Compound & Space group & Case & Functional & Remark & Formation energy [eV per atom] \\
\hline
tetragonal Bi2 Ti1 & I4/mcm & - & HSE06 & doubtful: it includes the strain energy of another functional's geometry & -0.19 \\
monoclinic Cu1 Nb2 Se6 & C2/m & free-standing 2D crystal, 1 layer & rVV10 & - & -0.46 \\